Task: estimate the r2SCAN+rVV10 result for MnYbFrSe3 [#63].
Answer: centroid of the occupied Se 4p PDOS (EF = 0) -2.22 eV

Task: estimate the DFT (r2SCAN) result for Ru2CeCP [#63].
Answer: centroid of the occupied C 2p PDOS (EF = 0) -4.41 eV, P 3p electron count per atom (filled states) 3.4 and centroid of the occupied P 3p PDOS (EF = 0) -4.94 eV